First-principles data

Crystal & System & Functional & Remark & Result \\
\hline
bare (0001) β-Si$_3$N$_4$ & I atom (bonded to Si of the surface) of reacted SiH2I2 (split into H2ISi (on N and Si) and I (on Si)), θ = 0.67 nm⁻² & HSE06 ΔSCF on r2SCAN+rVV10 geometries & not checked against measurements; the surface is metastable, as it has a lower form; other products may be lower & ΔBE(I 3d5/2) vs. I bonded to Si in SiH$_2$I$_2$(g) -1.22 eV \\
clean wz-ZnO(10$\bar{1}$0) surface & I atom (bonded to 2 Zn of the surface) of reacted SiH2I2 (split into H2ISi (on O and Zn) and I (on Zn)), θ = 0.75 nm⁻² & r2SCAN ΔSCF on r2SCAN+rVV10 geometries & not checked against measurements; other products may be lower & ΔBE(I 3d5/2) vs. I bonded to Si in SiH$_2$I$_2$(g) -1.70 eV; ΔBE_initial(I 3d5/2) vs. I bonded to Si in SiH$_2$I$_2$(g) -0.17 eV; I 3d5/2 BE shift due to final-state effects, referenced to I bound to Si in SiH$_2$I$_2$ vapor -1.53 eV \\